Si(100)-(2×1), with one H on each dimer atom, etch step (*Si)2(*SiH)Si• + CF3I(g) → (*Si)2(*SiH)SiI + CF3(g) (the dangling bond taking I from CF3I), 1.18 nm² cell by r2SCAN+rVV10 (remark: for a side route, as the step probably has no barrier) → Si-I distance at the transition state (a bond that the reaction forms) 2.83 Å, iodine–carbon separation in the transition state for the bond that breaks 2.32 Å
cubic SrTiO3 (Pm-3m) with Sb on 12.5% of the Ti sites (2.1×10²¹ cm⁻³), periodic array of neutral dopants, at the undoped r2SCAN lattice, no spin-orbit coupling by TASK on r2SCAN geometries (remark: the same calculation in HSE06 missed its lab check; forms that distort the whole host were lower) → calculated change in the gap between the host-like VBM and CBM on doping 0.421 eV
unsupported 8-cation-layer Hf0.5Zr0.5O2 (011) slab cleaved from the monoclinic P21/c phase, alternating Hf and Zr planes, 1 HF adsorbed per 38 Å² cell on each surface by LDA on r2SCAN+rVV10 geometries (remark: not checked against measurements) → surface formation energy (mean of both faces, relative to the crystal and free HF at 0 K) 0.51 J/m², formation energy relative to monoclinic P21/c bulk and gas-phase HF at 0 K 148.8 meV per cation, average adsorption energy E_ads per HF molecule, referenced to the clean slab (negative if favourable) -2.932 eV
reaction Ru(C6H6)(chd)* + O* → Ru(cyclo[CCHCHCHCHCH])(chd)* + OH* on Ru(10-15) precovered with 5.9 O per nm², 1.69 nm² cell, chd: 1,3-cyclohexadiene by rev-vdW-DF2 (remark: this method missed its lab check on clean surfaces' barriers; the layer rearranges into a higher form than its reference, and a lower one may exist; the search may have missed a lower arrangement of the layer; the clean surface's cell may differ in width) → transition-state destabilisation relative to the clean surface, both energies referenced to the gas (positive = less stable) 1.66 eV
CdTe (F-43m) with Cu replacing 6.25% of the Cd atoms (9.0×10²⁰ cm⁻³), periodically arranged neutral dopants, cell fixed to the undoped r2SCAN+rVV10 one by r2SCAN (remark: not checked against measurements) → spin–orbit coupling (SOC) contribution to the depth of EF below the valence band top for the pure host with rigid bands at the same hole density 0.146 eV
Mo(110)-(2×1) with 0.5 ML of O in threefold hollow sites, surface Mo atom (bonded to O and 10 Mo, and to O of the adsorbate; 1.0 Å below the adsorbate-free surface's top heavy atom) beside reacted Hf(OtBu)4 (split into C12H27HfO3 (on O) and C4H9O (on Mo)), surface coverage 0.55 nm⁻² by r2SCAN ΔSCF on r2SCAN+rVV10 geometries (remark: its lab check passed, but had no case like this; other products may be lower) → Mo 3d5/2 BE (vs. EF, one-point calibration to experiment) 228.28 eV, XPS chemical shift of Mo 3d5/2 from the substrate component 0.38 eV, Mo 3d5/2 core-level shift excluding final-state screening, relative to the same line of the substrate 0.56 eV, Mo 3d5/2 XPS shift due to final-state effects, measured from the substrate's own peak -0.18 eV
anatase-type TiO2 with Ti-site co-doping by 2 Zn and 4 Sb per 12 formula units, lowest arrangement found, stress-free, space group Cc by DD-PBE0 on r2SCAN+rVV10 geometries (remark: not checked against measurements) → calculated Eg 4.76 eV
amorphous InGaO_x (In/Ga = 3/1), In atom (bonded to 6 O at 2.07 to 2.52 Å), undefected host, quenched structure no. 7 by r2SCAN with semicore states (remark: such values missed their lab check, which had only other elements; a learned potential made the glass) → QCC C_Q for In-115 -177 MHz
HfO2(001) (monoclinic, fluorinated, bridging F: 7.6 nm⁻²), C atom (in C2H5O; bonded to 3 H and C) of reacted Si(OEt)4 (split into C6H15O3Si (on Hf and O) and C2H5O (on Hf)), surface coverage 0.95 nm⁻² by r2SCAN on r2SCAN+rVV10 geometries (remark: one of several forms of this termination; the surface is metastable, as it has a lower form; other products may be lower) → ground-state q_Bader(C) 0.04 e, QTAIM charge of C in the presence of the core hole, including the hole's charge -1.09 e, adsorbate Bader electron gain in the core-hole state (overstates charge transfer) 0.15
bilayer of H-MoSTe (Te-Mo-S from the bottom) on MoSe2 sliding from AbA BcB to AbA CaC stacking, stacking order: bottom → top, anions: uppercase, in-plane lattices: strained to match by optB86b-vdW (remark: not checked against measurements; sensitive to the choice of valence shells) → layer-layer binding energy in the AbA CaC registry 25.44 meV Å⁻², sliding energy barrier from AbA CaC stacking 20.07 meV per unit cell, barrier height per area ΔE/A for sliding out of AbA CaC stacking 2.110 meV Å⁻², Eb for sliding out of AbA BcB stacking 12.13 meV per unit cell, interlayer τ_max (sliding from AbA CaC) 527 MPa
gaseous InAsC12H28 in the saturated vapor over solid In2(C8H18As)2(Et)4 (C8H18As has SMILES CC(C)(C)[As-]C(C)(C)C), molecular crystal, space group P2/c, Z = 2 in the primitive cell by r2SCAN-D4//rev-vdW-DF2 (remark: the same calculation in rev-vdW-DF2 missed its lab check on differences between like compounds; melting and decomposition are ignored; this method overstates metal-organics' vapor pressures, on average over tenfold) → gas-phase mole fraction at the 1 Torr saturation temperature 0.0011
6-atom cobalt nucleus on the clean distorted cubic TaN(100) surface, best structure from the search, no reaction with the substrate by PBEsol (remark: the same calculation in r2SCAN+rVV10 missed its lab check; the intact adatom is only metastable; a soft, vacancy-free slab, unlike the real crystal; the flat form isn't level) → Eb/n relative to isolated adatoms (positive = attractive) 0.75 eV